First-principles data

Q: What does GFN1-xTB (tight binding) give for orthorhombic Al2GaP2As in Imm2, orthorhombic?
A: The atomic volume is 21.9 Å³/atom.